* amorphous indium gallium oxide with an atomic In:Ga ratio of 1:5, Ga atom (bonded to 5 O; 3.45 Å from the defect) at an O vacancy holding one H (charge -1; as H on metal; the missing O was bonded to 1 In and 2 Ga; nearest metals In at 1.8 Å, Ga at 2.0 Å, Ga at 2.2 Å, Ga at 3.3 Å and Ga at 3.5 Å): LAK on r2SCAN geometries (remark: such values missed their lab check; a learned potential made the glass; metals trap two of the electrons, and in HSE06 such forms are almost never as stable as charge +1) NQCC C_Q for Ga-71 15.9 MHz
* amorphous gallium zinc oxide with an atomic Ga:Zn ratio of 5:1, Ga atom (neighbours O at 1.87, 1.89 and 1.94 Å; H at 1.54 Å; nearest metal Ga at 3.04 Å; 1.54 Å from the defect) at an O vacancy with one H 2.0 Å away (charge -1; as H on metal; the missing O was bonded to 3 Ga; the metals nearest to the vacant site are Ga at 1.2 Å, Ga at 1.5 Å, Ga at 2.9 Å, Ga at 3.3 Å and Ga at 3.5 Å): HSE06 on r2SCAN geometries (remark: such values missed their lab check; a learned potential made the glass; metals trap two of the electrons; includes a lasting rearrangement of the glass) NQCC C_Q for Ga-71 -32.3 MHz, quadrupolar asymmetry parameter ηQ 0.29
* amorphous Ga-Zn oxide (Ga:Zn = 1:5), Ga atom (with a share of the trapped electrons; neighbours O at 1.83, 1.85 and 1.99 Å; nearest metal Ga at 2.42 Å; 1.27 Å from the defect) at an O vacancy (charge 0; the missing O was bonded to 2 Ga and 1 Zn; nearest metals Ga at 1.3 Å, Ga at 1.5 Å, Zn at 2.6 Å, Zn at 3.1 Å and Zn at 3.1 Å): r2SCAN (remark: such values missed their lab check; a learned potential made the glass) NQCC C_Q for Ga-71 29.9 MHz, quadrupolar asymmetry parameter ηQ 0.60
* In-Ga-Zn oxide (amorphous, 3:2:1 metal atomic ratio), Ga atom (bonded to 4 O; 3.92 Å from the defect) at interstitial H (charge -1; as a hydroxyl; nearest metals Ga at 2.3 Å, Ga at 2.6 Å, Zn at 2.6 Å, Ga at 2.7 Å and In at 2.9 Å): HSE06 on r2SCAN geometries (remark: such values missed their lab check; a learned potential made the glass; it may ionize in a larger cell; metals trap two of the electrons, and in HSE06 such forms are almost never as stable as charge +1) NQCC C_Q for Ga-71 -22.0 MHz
* amorphous gallium zinc oxide with an atomic Ga:Zn ratio of 2:1, Ga atom (bonded to 4 O; 3.73 Å from the defect) (the higher in coupling of 2 such) at an O vacancy holding one H (charge -1; as H on metal; the missing O was bonded to 3 Ga; nearest metals Ga at 1.6 Å, Ga at 1.7 Å, Ga at 2.2 Å, Zn at 3.3 Å and Ga at 3.5 Å): HSE06 on r2SCAN geometries (remark: such values missed their lab check; a learned potential made the glass; metals trap two of the electrons) NQCC C_Q for Ga-71 27.5 MHz
* In-Ga-Zn oxide (amorphous, 1:4:1 metal atomic ratio), Ga atom (bonded to 5 O; 2.46 Å from the defect) at an O vacancy (charge +2; the missing O was bonded to 1 In, 2 Ga and 1 Zn; nearest metals In at 2.4 Å, Ga at 2.5 Å, Zn at 2.7 Å, Ga at 2.8 Å and Zn at 3.2 Å): LAK on r2SCAN geometries (remark: such values missed their lab check; a learned potential made the glass; includes a lasting rearrangement of the glass; the sign means little, as η is near 1) NQCC C_Q for Ga-71 18.4 MHz
* amorphous indium gallium oxide with an atomic In:Ga ratio of 1:2, Ga atom (bonded to 4 O at 1.82 to 1.87 Å), defect-free, quenched sample 6: LAK on r2SCAN geometries (remark: such values missed their lab check; a learned potential made the glass) NQCC C_Q for Ga-71 -19.2 MHz
* amorphous gallium zinc oxide with an atomic Ga:Zn ratio of 1:1, Ga atom (bonded to 4 O at 1.78 to 1.88 Å), defect-free, quenched sample 4: LAK on r2SCAN geometries (remark: such values missed their lab check; a learned potential made the glass) NQCC C_Q for Ga-71 -16.1 MHz
* amorphous indium gallium oxide with an atomic In:Ga ratio of 1:1, Ga atom (bonded to 4 O at 1.83 to 1.87 Å), defect-free, quenched sample 8: LAK on r2SCAN geometries (remark: such values missed their lab check; a learned potential made the glass) NQCC C_Q for Ga-71 -17.4 MHz
* amorphous Ga2O3 (a-Ga2O3), Ga atom (bonded to 4 O; to 5 O without the defect; 3.94 Å from the defect) at an O vacancy with one H 3.0 Å away (charge -1; as H on metal; the missing O was bonded to 3 Ga; the metals nearest to the vacant site are Ga at 1.0 Å, Ga at 1.8 Å, Ga at 2.5 Å, Ga at 3.0 Å and Ga at 3.2 Å): LAK on r2SCAN geometries (remark: such values missed their lab check; a learned potential made the glass; metals trap two of the electrons; includes a lasting rearrangement of the glass) NQCC C_Q for Ga-71 15.7 MHz